Formula & System & Functional & Remark & BE(C 1s) relative to E$_{vac}$ of the surface prior to adsorption (single-line experimental calibration) [eV] \\
\hline
(101) face of alpha-cristobalite SiO$_{2}$ carrying 4.9 hydroxyls per square nanometre as single silanols & C atom (in CHCuO2; bonded to H, 2 O and Cu) of the adsorbed product of the step O-Cu(hfac)* + HCOOH → O-Cu(O2CH)* + Hhfac (earlier: Cu(hfac)2 binds at O-H and loses hfac as Hhfac), 0.61 nm⁻² coverage & HSE06 ΔSCF on r2SCAN+rVV10 geometries & its lab check passed, but had no case like this; the product may have lower forms; less sure, as electrons probably drifted into a level that the hole pulls down & 294.80 \\